Simulation summary

Within PBEsol, trigonal F$_{6}$GeK$_{2}$ (-1.2% (0001) biaxial strain) is found to have a calculated minimum direct band gap of 6.104 eV.

AgCdInMgS$_{4}$ (No. 8) (sheared by +1.8% between the [001] and [010] axes) was studied in HSE06, where its calculated minimum direct band gap equals 1.557 eV and its optical transition energy (median) equals 7.014 eV.

Within HSE06, KLa$_{2}$NbO$_{6}$ (No. 12) is found to have a calculated minimum direct band gap of 5.295 eV.

Al$_{2}$S$_{5}$SeZn$_{3}$ (No. 146) (+2% (0001) biaxial strain) was studied in revPBE0, where its calculated minimum direct band gap equals 4.018 eV and its optical transition energy (median) equals 8.204 eV.

Within r²SCAN, HfO$_{8}$Ti$_{2}$Zr (No. 111) is found to have a calculated minimum direct band gap of 2.848 eV.

Within r2SCAN+D3(BJ), CH$_{2}$Br$_{2}$ (No. 15) is found to have a calculated minimum direct band gap of 4.539 eV.

O$_{4}$TiZn$_{2}$ (No. 91) was studied in r²SCAN, where its calculated minimum direct band gap equals 2.780 eV. In the lab, O4TiZn2 (cubic inverse spinel, Fd-3m) shows an optical gap of 3.56 eV (direct Tauc plot, phase assigned within multiphase powder, diffuse reflectance Tauc plot).

Al$_{2}$Cd$_{2}$S$_{4}$Se (No. 164) was studied in HSE06+D3(BJ), where its calculated minimum direct band gap equals 1.477 eV.

MgBe4SSe4 (R3m) (+3% biaxial strain in the (10-10) plane, other dimensions held) was studied in GW (G₀W₀@r2SCAN), where its calculated minimum direct band gap equals 4.022 eV.

Al$_{2}$PSb (No. 122) was studied in DD-PBE0, where its calculated minimum direct band gap equals 1.223 eV and its optical transition energy (median) equals 4.696 eV.

AsP$_{2}$S$_{6}$Tl (No. 4) was studied in M05, where its calculated minimum direct band gap equals 3.918 eV.

Within HSE06, In$_{2}$O$_{7}$Si$_{2}$ (No. 12) (-1.5% (010) biaxial strain) is found to have a calculated minimum direct band gap of 4.833 eV, an elastic strain energy of 4.818 meV per atom and a direction-averaged in-plane stress σ$_{ip}$ (positive for tension) of -4.028 GPa.